Simulation summary

According to DFT-r2SCAN, SmOs$_{2}$ in P6$_{3}$/mmc, No. 194 has an interband part of Im ε(ω) at a photon energy of 0.5 eV of 68, an interband part of Im ε(ω) at a photon energy of 0.75 eV of 63, an interband part of Im ε(ω) at a photon energy of 1 eV of 51, an interband part of Im ε(ω) at a photon energy of 1.25 eV of 40, an interband part of Im ε(ω) at a photon energy of 1.5 eV of 39 and an interband part of Im ε(ω) at a photon energy of 2 eV of 34.

According to DFT-r2SCAN, Mg$_{2}$PdAgAu$_{4}$ in P4/mmm, No. 123 has an interband part of Im ε(ω) at a photon energy of 0.5 eV of 53, an interband part of Im ε(ω) at a photon energy of 0.75 eV of 26, an interband part of Im ε(ω) at a photon energy of 1 eV of 19, an interband part of Im ε(ω) at a photon energy of 1.25 eV of 12, an interband part of Im ε(ω) at a photon energy of 1.5 eV of 9.1 and an interband part of Im ε(ω) at a photon energy of 2 eV of 8.0.